[r²SCAN] Zn2CuSc3N (Imma, no. 74): net spin moment = 0.00 Bohr magnetons per atom
[r2SCAN+rVV10] InCo2Se2 (I4/mmm, no. 139): net spin moment = 0.00 Bohr magnetons per atom
[r2SCAN+U] V12Ni17O48 (C2/m, no. 12) (remark: the magnetic order is undecided): net spin moment = 0.42 Bohr magnetons per atom
[r²SCAN] Na12V4O17 (P1, no. 1): net spin moment = 0.00 Bohr magnetons per atom
[r²SCAN] Mg15ZnS16 (P-42m): net spin moment = 0.00 Bohr magnetons per atom
[r²SCAN] Sc3Y4S8 (C2/m, no. 12): net spin moment = 0.00 Bohr magnetons per atom
[r²SCAN] Nb12KC8Se8 (P3m1, no. 156): net spin moment = 0.00 Bohr magnetons per atom
[r²SCAN] Sm3Y2Pt2Pb (I-42m) (remark: 4f moments left out): net spin moment = 0.00 Bohr magnetons per atom
[r²SCAN] La3CaSb4S12 (P1, no. 1): net spin moment = 0.00 Bohr magnetons per atom
[r²SCAN] Ga4PdPaSb (P4/mmm, no. 123) (remark: the magnetic order is undecided): net spin moment = 0.00 Bohr magnetons per atom
[r²SCAN] Ta2WC3 (Immm): net spin moment = 0.00 Bohr magnetons per atom
[r2SCAN+rVV10] ZnCdSeS (Pna21, no. 33): net spin moment = 0.00 Bohr magnetons per atom
[r²SCAN] NiIrP6 (Pmmn) (remark: the magnetic order is undecided): net spin moment = 0.00 Bohr magnetons per atom
[r²SCAN] ThBe4N4 (I41/amd, no. 141): net spin moment = 0.00 Bohr magnetons per atom
[r²SCAN] AlBe3N3 (P63/mmc, no. 194): net spin moment = 0.00 Bohr magnetons per atom
[r²SCAN] Be8BCl3F16 (P6/m, no. 175): net spin moment = 0.00 Bohr magnetons per atom
[r2SCAN+rVV10] Ba4CaO5 (R-3m): net spin moment = 0.00 Bohr magnetons per atom
[r²SCAN] Ga5Rh6Hf (Cmmm, no. 65): net spin moment = 0.00 Bohr magnetons per atom
[r2SCAN+rVV10] LiInZr2S6 (I41/amd): net spin moment = 0.00 Bohr magnetons per atom
[r²SCAN] SnGe3O6 (R3, no. 146): net spin moment = 0.00 Bohr magnetons per atom
[r2SCAN+rVV10] Th6MgSr6F30 (R-3, no. 148): net spin moment = 0.00 Bohr magnetons per atom
[r²SCAN] VAlZnO5 (Pnnm, no. 58): net spin moment = 0.00 Bohr magnetons per atom
[HSE] InBe31PTe31 (P1, no. 1): net spin moment = 0.00 Bohr magnetons per atom
[r²SCAN] GdZr6ReO16 (I422): net spin moment = 0.00 Bohr magnetons per atom
[r²SCAN] CuY2PO2 (P63/mmc, no. 194): net spin moment = 0.00 Bohr magnetons per atom
[r²SCAN] Pt2Co (P-3m1, no. 164): net spin moment = 0.00 Bohr magnetons per atom
[r²SCAN] SnTiMg2O6 (R-3, no. 148): net spin moment = 0.00 Bohr magnetons per atom
[r2SCAN+rVV10] Hf2InLiS6 (I41/amd, no. 141): net spin moment = 0.00 Bohr magnetons per atom
[r²SCAN] Cd2Sr3P2Se2 (R-3m, no. 166): net spin moment = 0.00 Bohr magnetons per atom
[r2SCAN+U+rVV10] FeBi3O7 (P21, no. 4): net spin moment = 0.00 Bohr magnetons per atom
[r²SCAN] LiBeNbO3 (P3m1): net spin moment = 0.00 Bohr magnetons per atom
[r²SCAN] TiV2W (Fm-3m): net spin moment = 0.69 Bohr magnetons per atom